Simulation summary

Cr<sub>7</sub>Mo<sub>4</sub>NbTa<sub>2</sub>V<sub>2</sub> (#121) by HLE17 => electronic density of states near the Fermi level (within about 0.4 eV) 0.831 states/eV per atom